DFT results

compound	symmetry	theory	result
RhGdLiSb	F-43m, No. 216	r2SCAN shifted to the HSE06 gap	long-wavelength limit of the optical refractive index n_∞ 4.15; electronic dielectric constant 17.2; index of refraction at 589 nm 4.32; threshold energy for direct absorption of 1 per micrometer 1.31 eV; calculated energy difference ΔE (absorption onset minus band gap) 0.28 eV; threshold energy for direct absorption of 10 per micrometer 1.35 eV
CdAgAsO4	Fdd2, No. 43	r2SCAN shifted to the HSE06 gap	long-wavelength limit of the optical refractive index n_∞ 1.92; electronic dielectric constant 3.70; index of refraction at 589 nm 1.98; Δn (long-wavelength limit) 0.015; birefringence at 589 nm 0.019; threshold energy for direct absorption of 1 per micrometer 2.86 eV
Rb2Pb(SeO3)2	R-3m	r2SCAN shifted to the HSE06 gap	long-wavelength limit of the optical refractive index n_∞ 1.83; electronic dielectric constant 3.36; index of refraction at 589 nm 1.87; Δn (long-wavelength limit) 0.121; birefringence at 589 nm 0.132; Abbe value 30
PaTl4Se4	C2/m, No. 12	r2SCAN+rVV10 shifted to the HSE06 gap	long-wavelength limit of the optical refractive index n_∞ 2.78; electronic dielectric constant 7.72; index of refraction at 589 nm 2.99; Δn (long-wavelength limit) 0.029; birefringence at 589 nm 0.115; threshold energy for direct absorption of 1 per micrometer 1.86 eV